Simulation summary

compound	case	method	remark	result
the reaction CH3CH(CH3)NCHCNC(CH3)CH3* → CH3CH(CH3)NCHCNC(CH2)CH3* + H* on Ni(111)	-	harmonic transition-state theory on r²SCAN+rVV10//rev-vdW-DF2	the same calculation in rev-vdW-DF2 missed its lab check on barriers; its magnetic state may differ from rev-vdW-DF2's	lg(k_rev/s⁻¹) at 300 °C, site-normalised, unit coverages 6.0
decomposition of adsorbed SiBrI3 to adsorbed SiBrI2 and adsorbed I on silicon-terminated TiSi(210) (indexed with b < c < a)	-	harmonic transition-state theory on optB88-vdW//rev-vdW-DF2	the same calculation in rev-vdW-DF2 missed its lab check on barriers; it probably has a faster way to split; further bonds break past the saddle	lg(k_rev/s⁻¹) at 300 °C, site-normalised, unit coverages 4.6; log₁₀ of the surface reaction probability per collision from the gas phase at 300 °C 0.0
CCN* dissociation into CN* and C* on the Si-terminated CoSi2(111) surface	-	harmonic transition-state theory on rev-vdW-DF2	this method missed its lab check on barriers; the surface itself rearranges	lg(k_rev/s⁻¹) at 300 °C, site-normalised, unit coverages 9.0
transfer of the acetylacetonate ligand from adsorbed Al(CH3CH(CH2)CH3)2(acac) to the Al/Ir-terminated IrAl(110) surface to leave adsorbed Al(CH3CH(CH2)CH3)2	acac: acetylacetonate	harmonic transition-state theory on RPBE//rev-vdW-DF2	an earlier saddle may be higher; no saddle, and the path may rise further	lg(k_rev/s⁻¹) at 300 °C, site-normalised, unit coverages 5.4; log₁₀ of the surface reaction probability per collision from the gas phase at 300 °C -23.5
the reaction Al(CH3CH(CH2)CH3)3* + ScI3* → Al(CH3CH(CH2)CH3)3I* + ScI2* on Al/Sc-terminated Al3Sc(111)	-	harmonic transition-state theory on rev-vdW-DF2	this method missed its lab check on barriers; an adsorbate has partly split; no saddle, and the path may rise further	lg(k_rev/s⁻¹) at 300 °C, site-normalised, unit coverages 13.1
the reaction CH3CHC* → CH2CHC* + H* on Si-terminated tetragonal MoSi2(112)	-	harmonic transition-state theory on rev-vdW-DF2	this method missed its lab check on barriers	lg(k_rev/s⁻¹) at 300 °C, site-normalised, unit coverages 3.8
*N2H4 + *F → *NH2NH + *HF on Mo(110)	-	harmonic transition-state theory on rev-vdW-DF2	this method missed its lab check on barriers	lg(k_rev/s⁻¹) at 300 °C, site-normalised, unit coverages 8.6
the reaction Al(CH3CH(CH2)CH3)2Cl* → Al(CH3CH(CH2)CH3)Cl* + CH3CH(CH2)CH3* on Al/Rh-terminated RhAl(110)	-	harmonic transition-state theory on rev-vdW-DF2	this method missed its lab check on barriers	lg(k_rev/s⁻¹) at 300 °C, site-normalised, unit coverages 7.7; log₁₀ of the surface reaction probability per collision from the gas phase at 300 °C 0.0
Ru–F bond scission in RuF* to give Ru* and F* on O-modified Ru(0001) (11.8 O adatoms per nm²)	lateral cell area: 1.02 nm²	harmonic transition-state theory on optB88-vdW//rev-vdW-DF2	the same calculation in rev-vdW-DF2 missed its lab check on clean surfaces' barriers; the products may have a lower form, or attract	lg(k_rev/s⁻¹) at 300 °C, site-normalised, unit coverages 13.1
the reaction IrCp(CO)2* + O* → Ir(cyclo[CCHCHCHCH])(CO)2* + OH* on Ir(211)	-	harmonic transition-state theory on optB88-vdW//rev-vdW-DF2	the same calculation in rev-vdW-DF2 missed its lab check on barriers	lg(k_rev/s⁻¹) at 300 °C, site-normalised, unit coverages -9.4
Ti(CH3)F3* → TiF3* + CH3* on the Al-terminated γ-TiAl (110) surface	-	harmonic transition-state theory on RPBE//rev-vdW-DF2	may include the slab's own magnetism	lg(k_rev/s⁻¹) at 300 °C, site-normalised, unit coverages 8.0
dissociation of Ta(NH)I3* into TaNI3* and H* on N-terminated ε-TaN(10-11)	-	harmonic transition-state theory on optB88-vdW//rev-vdW-DF2	the same calculation in rev-vdW-DF2 missed its lab check on barriers; a reactant or product has no intact minimum; further bonds break past the saddle	lg(k_rev/s⁻¹) at 300 °C, site-normalised, unit coverages -12.1